compound & symmetry & case & method & result \\
\hline
Au & R-3m & - & r2SCAN+rVV10 & formation enthalpy 0.07 eV atom⁻¹ \\
Cs2 Ge2 Pt1 & P-1, #2 & compare: mixture & RPBE & DFT-RPBE band gap energy E_g 0.00 eV \\